First-principles data

crystal; symmetry; case; method; remark; substitution energy [eV]
MoNi3; P63/mmc; Co substituting for Mo, 1 in 6; AM05; doubtful: it includes the strain energy of another functional's geometry; 0.15